Simulation summary

| formula | system | theory | remark | work function [eV] |
|---|---|---|---|---|
| C | 2D sheet, bilayer, parallel stacking, C above a hollow site | SCAN | doubtful | 4.3 |
| VSSe | 2D sheet, 2L, parallel, top-layer Se over bottom-layer S | PBE+D3(BJ) | doubtful | 5.5 |
| Ta<sub>2</sub>SiS<sub>2</sub> | 2D sheet, two monolayers stacked with a 180° twist, sulfur above sulfur | DFT-r2SCAN | - | 5.2 |
| SnSeTe | 2D sheet, 2L, parallel, top-layer Te over bottom-layer Se | DFT (LDA) | doubtful | 5.3 |
| VS<sub>2</sub> | 2D sheet, bilayer, 180° twist, S on top of V | PBE+D3(BJ) | - | 6.0 |
| IrO<sub>2</sub> | 2D sheet, two monolayers stacked with a 180° twist, oxygen above deeper-lying oxygen | DFT (LDA) | doubtful | 6.5 |
| TiSeTe | 2D sheet, parallel bilayer, Se-on-Se stacking | PBE+D3(BJ) | doubtful | 4.7 |
| NbS<sub>2</sub> | 2D sheet, 2L, θ = 0°, S aligned over a deeper S atom | PBE+D2 | - | 5.4 |
| VTe<sub>2</sub> | 2D sheet, bilayer, 180° twist, Te on top of V | DFT (LDA) | - | 5.3 |
| TaS2 | sheet, two layers, turned 180°, S over a hollow | DFT-PBE | - | 5.9 |
| SnTe<sub>2</sub> | 2D sheet, parallel bilayer, Te-on-Te stacking | PBE+D3(BJ) | - | 5.0 |
| TiSe<sub>2</sub> | 2D sheet, 2L, θ = 0°, Se aligned over a deeper Se atom | rev-vdW-DF2 | - | 5.5 |
| ZnAl2S4 | sheet, two layers, turned 180°, S over Al | PBE+D3(BJ) | doubtful | 3.2 |
| NbNBr | 2D sheet | MS2 | doubtful | 4.7 |
| SiTe<sub>2</sub> | 2D sheet, bilayer, 180° twist, Te on top of Si | PBE+D3(BJ) | - | 4.7 |
| TlGaSeTe | sheet, two layers, turned 180°, Te over a hollow | PBE+D3(BJ) | doubtful | 4.5 |
| InSbTe3 | sheet, two layers, turned 180°, Te over a deeper Te | PBEsol+D3(BJ) | doubtful | 4.6 |
| GeSb<sub>2</sub>Se<sub>4</sub> | 2D sheet, two monolayers stacked with a 180° twist, selenium above deeper-lying selenium | DFT (LDA) | doubtful | 5.7 |
| TaSe<sub>2</sub> | 2D sheet | PBE+D3(BJ) | - | 5.4 |
| CrSe2 | sheet, two layers, turned 180°, Se over Cr | r2SCAN+rVV10 | - | 6.1 |
| SnSTe | 2D sheet | optB86b-vdW | doubtful | 5.6 |
| CoTe<sub>2</sub> | 2D sheet, bilayer, 180° twist, Te on top of Co | rev-vdW-DF2 | - | 5.1 |
| YCl | 2D sheet | PBE+D3(BJ) | - | 4.8 |
| CoO<sub>2</sub> | 2D sheet, 2L, parallel, top-layer O over bottom-layer Co | r2SCAN+D3(BJ) | - | 8.1 |